At the PBEsol on rescaled r²SCAN geometries level, a free-standing 1.01 nm diameter [110] nanowire of CoSi2 (Fm-3m) (24 atoms per repeat, as Co8Si16) (remark: not checked against measurements; run without spin, though it may be magnetic) shows an excess energy over the bulk crystal (0 K) of 0.639 eV/atom and an excess energy per nominal surface area (0 K) of 2.06 J/m².
According to RPBE on rescaled r²SCAN geometries, an unsupported (111) film with a thickness of 1.19 nm, made of Au (Fm-3m, No. 225) (5-layer slab) (remark: not checked against measurements) has an excess energy over the bulk crystal (0 K) of 0.099 eV/atom and an excess energy per nominal surface area (0 K) of 0.52 J/m².
At the r²SCAN level, a free-standing 0.44 nm diameter [100] nanowire of IrSi (Pnma) (6 atoms per repeat, as Ir3Si3) (remark: not checked against measurements; partly reconstructed from the ideal cut; magnetic here, unlike the bulk, perhaps spuriously) shows an excess energy over the bulk crystal (0 K) of 1.872 eV/atom and an excess energy per nominal surface area (0 K) of 2.34 J/m².
According to RPBE on rescaled r²SCAN geometries, an unsupported (112) film with a thickness of 1.09 nm, made of TaP (I4_1md, No. 109) (thickness: 10 atomic layers, surfaces: nonequivalent, top termination: Ta) (remark: not checked against measurements) has an excess energy over the bulk crystal (0 K) of 0.375 eV/atom and an excess energy per nominal surface area (0 K) of 2.04 J/m².